First-principles data

r2SCAN meta-GGA predicts that ordered Mg₀.₅Hg₀.₂₅Zn₀.₂₅S (space group #8) has a median energy of optical transitions of 6.603 eV.

r2SCAN meta-GGA gives Mg2ZnCdO4 (space group C2/m) a median energy of optical transitions of 9.501 eV.

r2SCAN meta-GGA gives F6 Pt1 Tl2 (space group #164) a median energy of optical transitions of 7.174 eV.

r2SCAN meta-GGA gives As3 F3 In2 Sc2 (space group #5) (lattice parameters set to Sc₂In₂P₃F₃ values) a median energy of optical transitions of 3.097 eV.

mTASK gives Ca1 Sn2 Te3 (space group #164) a median energy of optical transitions of 3.326 eV.

r2SCAN meta-GGA gives Ag1 Ba1 Sb1 Sr1 (space group #216) (lattice parameters set to BaSrAgBi values) a median energy of optical transitions of 1.155 eV.

DFT (PBEsol) predicts that stannite Cu₂ZnSiS₄ (-1.6% isotropic strain within the (110) plane) has a median energy of optical transitions of 5.377 eV, an elastic strain energy of 4.696 meV/atom and an average in-plane stress (tensile positive) of -2.594 GPa.

DFT-LDA predicts that Ba2 Hg1 Mo1 O6 (space group #225) has a median energy of optical transitions of 5.702 eV, a Poisson's ratio from the Hill-averaged bulk and shear moduli of 0.380, a vL (polycrystal) of 4.987 km/s, a transverse acoustic velocity vT in polycrystalline form of 2.194 km/s and a ΘD (elastic) of 302.9 K.

HSE12s predicts that monoclinic Cu₂GeS₃ (space group #9) has a median energy of optical transitions of 5.068 eV.

DFT (PBEsol) predicts that Bi1 Cl6 Mg1 Rb1 (space group #149) (at p = 4.5 GPa) has a median energy of optical transitions of 8.137 eV.

DFT (PBEsol) predicts that ordered Hf₀.₅Zr₀.₅SiC₂ (space group #156) (+1.5% isotropic strain within the (0001) plane) has a median energy of optical transitions of 3.260 eV, an elastic strain energy of 5.636 meV/atom and an average in-plane stress (tensile positive) of 4.540 GPa.

DFT (PBEsol) gives LaAlSe2 (space group Cm) (at 3 GPa) a median energy of optical transitions of 2.268 eV.

DFT (PBEsol) gives BeMg2SeTe2 (space group Imm2) a median energy of optical transitions of 5.098 eV.

AM05 predicts that ordered Ba₀.₅Ca₀.₅Al₂Se₂Te₂ (space group #21) has a median energy of optical transitions of 4.833 eV.

mTASK gives Br3 Cl3 K2 S1 (space group #42) a median energy of optical transitions of 4.572 eV.

HSE06 hybrid DFT predicts that O3 Sn1 Ti1 (space group #167) has a median energy of optical transitions of 6.252 eV.